Calculated properties

PBEsol predicts that Mg₂GeSiSb₄ (space group I-4, tetragonal) has an average volume per atom of 30 Å^3/atom. PBEsol predicts that Na3TaS4 (space group I-42m) has a conduction-band effective mass of 1.03 m_0. HSE06 predicts that Rh (space group P63/mmc) (-1% biaxial strain in the (0001) plane) has a D(E) averaged from about 0.2 eV below to about 0.2 eV above EF of 1.083 states/eV per atom and an average electron speed at the Fermi level of 4.862 10⁵ m/s. HSE06 gives HfNb₃CN₃ (space group Pm-3m, cubic) (remark: without LO-TO splitting) an ω_max(Γ) of 575 1/cm. r²SCAN predicts that Ca₂GaSn (space group Amm2, orthorhombic) has an average volume per atom of 28 Å^3/atom. PBEsol predicts that ZrRhP (space group F-43m, cubic) has a direction-averaged optical dielectric constant of 15.94, an isotropically averaged refractive index n(λ → ∞) of 3.992 and a refractive index difference ne − no of 0.000. optB86b-vdW predicts that CsRbIn₂Br₆ (space group Cm, monoclinic) (remark: doubtful) has a mh* (harmonic average over directions) of 1.583 m_0. LDA predicts that In₂BiSb (space group P-4m2, tetragonal) has an energy relative to the composition-weighted average of InSb and InBi in their F-43m forms of 4.808 meV/atom. HSE06 predicts that ZrVAg (space group P4/nmm, tetragonal) (at 2.5 GPa) has a calculated E_gap of 0.0 eV. r²SCAN gives zinc blende beryllium selenide (space group F-43m, cubic) (at 5 GPa) a calculated smallest direct gap of 5.472 eV. Experimentally, BeSe (zincblende, F-43m) at ambient pressure has a smallest direct gap of 5.5 eV (direct gap at zone centre). r²SCAN+rVV10 gives AlSiTe (space group R-3m) (remark: without LO-TO splitting) an ω_max(Γ) of 487 1/cm. HSE06+BSE predicts that KNaCa₂F₂Br₄ (space group Amm2, orthorhombic) has an Eb (lowest direct exciton) of 0.873 eV, a photon energy of the first optically allowed exciton resonance of 4.903 eV and a refractive index at λ = 589 nm from the Bethe–Salpeter equation of 1.808. r²SCANh gives CaGe3S4 (space group Pm) (-1.2% biaxial strain in the (010) plane) a calculated E_gap of 1.0 eV. r²SCAN predicts that MgZr₃Pt₂AgAl₂ (space group Amm2, orthorhombic) has a D(E) averaged from about 0.2 eV below to about 0.2 eV above EF of 0.351 states/eV per atom. PBEsol predicts that PbCdSSe (space group P3m1, trigonal) has a total (electronic + ionic) dielectric constant of 21. r²SCAN+D3(BJ) predicts that Rb3AlGa2Bi3H3 (space group R3) has a calculated E_gap of 0.4 eV. r²SCAN gives AlInAsBi (space group Pmm2, orthorhombic) (on the lattice of AlInSbBi) a lowest ω_opt(Γ) (< 0 if imaginary) of 55.47 1/cm. r²SCAN gives AlGaSe5 (space group I-4) (at 1.5 GPa) a relative volume variation of -5.394 %. LDA predicts that TiSi4C5 (space group Imm2) has a conduction-band effective mass of 0.39 m_0. HSE06 predicts that Li2TaNbO6 (space group Amm2) (+1% biaxial strain in the (001) plane, other dimensions held) has a calculated E_gap of 5.1 eV. PBEsol gives W₂Ti₂Ge₃Si₅ (space group P4mm, tetragonal) (remark: without LO-TO splitting) an ω_max(Γ) of 356 1/cm. r²SCAN gives BaCaIrAgN (space group Imma, orthorhombic) (+1% biaxial strain in the (001) plane) an average volume per atom of 23 Å^3/atom. SevenNet-l3i5 (machine-learned potential) predicts that Cu₂PS₄ (space group I-42m, tetragonal) has a ΔHf of -0.3 eV per atom. HISS predicts that In₂Al₂NP₃ (space group Pmm2, orthorhombic) (+3% uniaxial strain along [010]) has a calculated E_gap of 1.2 eV.